Calculated properties

When a single Pb adatom on monolayer WS2 is calculated with r²SCAN+rVV10, the adatom–S bond length (shortest) at the most stable site is 2.68 angstrom, the Δz from the clean surface's topmost atom, at the most stable binding site is 2.67 angstrom, the Bader charge at the preferred adsorption site is 0.25 e and the adatom local spin magnetic moment, magnitude, by Hirshfeld analysis at the energetically most favourable site is 1.44 μ_B.